compound	symmetry	theory	density of electronic states g(E) within roughly 0.4 eV on either side of the Fermi level [states/eV per atom]
Co4Al3Si	R3	N12	0.824